When an In atom (bonded to 5 O; 3.07 Å from the defect) at interstitial H (charge -1; as a hydroxyl; nearest metals In at 2.5 Å, In at 2.5 Å, In at 2.5 Å, Ga at 2.9 Å and Ga at 3.1 Å) in a-In-Ga-O (cation ratio In:Ga = 1:2) is calculated with HSE06 on r2SCAN geometries (remark: such values missed their lab check, which had only other elements; a learned potential made the glass; metals trap two of the electrons, and in HSE06 such forms are almost never as stable as charge +1; includes a lasting rearrangement of the glass), the ¹¹⁵In quadrupole coupling C_Q (eQV_zz/h) is -266 MHz. When the oxidative addition of H2S to Ir(acac)(CO)2 to form IrH(acac)(SH)(CO)2 in the gas phase (acac: acetylacetonate) is calculated with ωB97M-V//ωB97X-D3(BJ) (remark: this method missed its lab check on activation energies), the activation enthalpy ΔH‡ at 298 K for the singlet pathway from isolated reactants is 82.9 kJ mol⁻¹.